Computed values

Formula	Space group	Functional	Remark	Energy per atom referenced to the P4/mmm structure [meV atom⁻¹]
TiZrBa2O6	P4mm	PBE	doubtful: it includes the strain energy of another functional's geometry	0.47
TiZrSr2O6	Pmm2	MACE-MPA-0 (machine-learned potential)	-	-0.87